DFT results

HSE06-D3//r2SCAN+rVV10 run on acetic acid adsorbed on AlN(10-10), with one NH2 on each top Al and one H on each top N, coverage 1.08 per nm², reacted: split into C2H3O2 (unbound) and H (on N), 1 O-H bond opened (remark: not checked against measurements; other products may be lower) finished: reactive adsorption energy from the gas (negative if exothermic) = -1.22 eV
HSE06-D3//r2SCAN+rVV10 run on SiH2Cl2 on clean monoclinic ZrO2(001), coverage 0.93 per nm², reacted: split into SiH2 (on O and Zr) and 2 × Cl (on Zr), 2 Si-Cl bonds opened (remark: not checked against measurements; the surface is metastable, as it has a lower form; other products may be lower) finished: reactive adsorption energy from the gas (negative if exothermic) = -4.06 eV
r2SCAN+rVV10 run on HCOOH adsorption on GaN(0001) covered by NH2 on 0.75 and NH3 on 0.25 of the top Ga atoms, coverage 0.95 per nm², reacted: split into CHO2 (unbound) and H (on N), 1 O-H bond opened (remark: not checked against measurements; the slab has an unscreened polarization field; other products may be lower) finished: reactive adsorption energy from the gas (negative if exothermic) = -0.88 eV
HSE06-D3//r2SCAN+rVV10 run on XeF2 adsorbed on hydroxylated bixbyite In2O3(111), with 3.4 bridging OH per nm², coverage 0.56 per nm², reacted: split into Xe (unbound) and 2 × F (on In), 2 Xe-F bonds opened (remark: not checked against measurements; other products may be lower) finished: reactive adsorption energy from the gas (negative if exothermic) = -1.49 eV
RPBE-D3//r2SCAN+rVV10 run on atomic N adsorbed on α-quartz SiO2(10-10) with 7.6 vicinal silanols per nm², coverage 0.76 per nm², reacted: NH (with H from the surface, on O) (remark: the same calculation in r2SCAN+rVV10 missed its lab check; other products may be lower) finished: reactive adsorption energy from the gas (negative if exothermic) = -1.70 eV
HSE06-D3//r2SCAN+rVV10 run on InMe3 adsorbed on fluorinated rutile GeO2(110), with 5.6 terminal F and 5.6 bridging F per nm², coverage 0.93 per nm², reacted: split into InC2H6 (on F) and CH3F (with F from the surface, unbound), 1 In-C bond opened (remark: not checked against measurements; depends on the slab's thickness; other products may be lower) finished: reactive adsorption energy from the gas (negative if exothermic) = -1.54 eV